{"compound": "F/a-SiO₂ at 4.1 F atoms nm⁻²", "system": "Mo atom (bonded to 4 N) of intact adsorbed Mo(NtBu)2(NMe2)2, adsorbed at a surface density of 0.69 × 10¹⁴ per cm²", "method": "r2SCAN ΔSCF on r2SCAN+rVV10 geometries", "remark": "not checked against measurements; one small patch, and a learned potential made the glass; the surface is metastable, as it has a lower form; less sure for a transition metal in a compound", "core-level Mo 3d5/2 binding-energy shift (relative to Mo bonded to 4 N in gaseous Mo(NtBu)2(NMe2)2) [eV]": 1.07, "initial-state part of the Mo 3d5/2 shift (relative to Mo bonded to 4 N in gaseous Mo(NtBu)2(NMe2)2) [eV]": 1.61, "final-state (screening) part of the Mo 3d5/2 shift (relative to Mo bonded to 4 N in gaseous Mo(NtBu)2(NMe2)2) [eV]": -0.54}
{"compound": "bare GaAs (110) substrate", "system": "Mo atom (bonded to 6 F, and to As of the surface) of intact adsorbed MoF6, adsorbed at a surface density of 0.74 × 10¹⁴ per cm²", "method": "PBEsol ΔSCF on r2SCAN+rVV10 geometries", "remark": "not checked against measurements; less sure, as electrons probably drifted into a level that the hole pulls down; functionals disagree widely; less sure for a transition metal in a compound", "ΔEB(Mo 3d5/2) relative to Mo bound to 6 F in MoF₆(g) [eV]": -5.79}